Simulation summary

## RbCrTe2 (P-3m1)
r2SCAN+rVV10 results
remark: the magnetic order is undecided
site magnetic moment (max.): 3.24 μB
magnetization: 0.00 T
energy gain of the FM state over the most stable alternative spin configuration: -1 meV per magnetic atom

## Cs3Ru2O8 (R-3m)
r2SCAN results
remark: the magnetic order is undecided
site magnetic moment (max.): 0.59 μB
magnetization: 0.13 T
spin polarization ratio at the Fermi energy (absolute value): 100 %
energy gain of the FM state over the most stable alternative spin configuration: 0.0 meV per magnetic atom

## Na5Mg3Mn2Se10 (C2/m)
r2SCAN results
site magnetic moment (max.): 3.37 μB
magnetization: 0.15 T
spin polarization ratio at the Fermi energy (absolute value): 9 %
energy gain of the FM state over the most stable alternative spin configuration: 8 meV per magnetic atom

## Fe2RuO3Cl4 (Immm)
r2SCAN+U+rVV10 results
site magnetic moment (max.): 3.85 μB
magnetization: 0.00 T
energy gain of the FM state over the most stable alternative spin configuration: -115 meV per magnetic atom

## CeU2O6 (I4/mmm)
r2SCAN+U results
site magnetic moment (max.): 1.56 μB
magnetization: 0.38 T
spin polarization ratio at the Fermi energy (absolute value): 100 %
energy gain of the FM state over the most stable alternative spin configuration: 14 meV per magnetic atom

## VOF (Cm)
r2SCAN+U results
site magnetic moment (max.): 1.53 μB
magnetization: 0.71 T
energy gain of the FM state over the most stable alternative spin configuration: 22 meV per magnetic atom

## LiAgMn2O5 (C2/m)
r2SCAN+U results
remark: the magnetic order is undecided
site magnetic moment (max.): 2.65 μB
magnetization: 0.66 T
energy gain of the FM state over the most stable alternative spin configuration: 0.0 meV per magnetic atom

## LiFePt2 (Cmmm)
r2SCAN results
site magnetic moment (max.): 3.36 μB
magnetization: 0.00 T
spin polarization ratio at the Fermi energy (absolute value): 0.0 %
energy gain of the FM state over the most stable alternative spin configuration: -161 meV per magnetic atom

## K2FeF6 (I4/mmm)
PBE results
site magnetic moment (max.): 2.99 μB
magnetization: 0.31 T

## Cs2AgMoF6 (Fm-3m)
r2SCAN+U results
site magnetic moment (max.): 1.75 μB
magnetization: 0.19 T
energy gain of the FM state over the most stable alternative spin configuration: 0.0 meV per magnetic atom

## Na2FeF4 (Cmmm)
r2SCAN+rVV10 results
remark: the magnetic order is undecided
site magnetic moment (max.): 3.40 μB
magnetization: 0.49 T
energy gain of the FM state over the most stable alternative spin configuration: 0.0 meV per magnetic atom

## Tl2MnSe2 (C2/m)
r2SCAN+rVV10 results
site magnetic moment (max.): 4.07 μB
magnetization: 0.00 T
energy gain of the FM state over the most stable alternative spin configuration: -187 meV per magnetic atom

## TlNiCl3 (P63/mmc)
PBE results
site magnetic moment (max.): 1.45 μB
magnetization: 0.00 T
energy gain of the FM state over the most stable alternative spin configuration: -11 meV per magnetic atom

## Tl4Ca3Mn2S7 (P3m1)
r2SCAN results
site magnetic moment (max.): 4.07 μB
magnetization: 0.00 T
energy gain of the FM state over the most stable alternative spin configuration: -232 meV per magnetic atom

## Co2O(SO4) (I41/amd)
r2SCAN+U results
site magnetic moment (max.): 2.58 μB
magnetization: 0.00 T
energy gain of the FM state over the most stable alternative spin configuration: -20 meV per magnetic atom

## KPtCrF6 (F-43m)
r2SCAN+U results
site magnetic moment (max.): 2.52 μB
magnetization: 0.42 T
energy gain of the FM state over the most stable alternative spin configuration: 32 meV per magnetic atom

## Mn2VSn (Fm-3m)
r2SCAN results
site magnetic moment (max.): 3.71 μB
magnetization: 0.91 T
spin polarization ratio at the Fermi energy (absolute value): 81 %

## pseudo-hollandite TlCr5Se8
r2SCAN results
site magnetic moment (max.): 2.94 μB
magnetization: 0.57 T

## Eu2FeH6 (Fm-3m)
r2SCAN results
site magnetic moment (max.): 6.72 μB
magnetization: 1.70 T
energy gain of the FM state over the most stable alternative spin configuration: 17 meV per magnetic atom

## CaFe2F6 (C2/m)
r2SCAN+U results
remark: the magnetic order is undecided
site magnetic moment (max.): 3.48 μB
magnetization: 0.77 T
energy gain of the FM state over the most stable alternative spin configuration: 0.0 meV per magnetic atom

## CuCrF6 (R-3)
r2SCAN results
site magnetic moment (max.): 2.04 μB
magnetization: 0.13 T

## Gd2O2(CN2) (P-3m1)
r2SCAN+rVV10 results
site magnetic moment (max.): 6.84 μB
magnetization: 0.00 T
energy gain of the FM state over the most stable alternative spin configuration: -4 meV per magnetic atom

## Mn2VF6 (P4_2/mnm)
r2SCAN+U+rVV10 results
site magnetic moment (max.): 4.25 μB
magnetization: 0.00 T
energy gain of the FM state over the most stable alternative spin configuration: -13 meV per magnetic atom

## Mn2Co4GeSi (R-3m)
r2SCAN results
site magnetic moment (max.): 3.11 μB
magnetization: 1.30 T
spin polarization ratio at the Fermi energy (absolute value): 97 %
energy gain of the FM state over the most stable alternative spin configuration: 167 meV per magnetic atom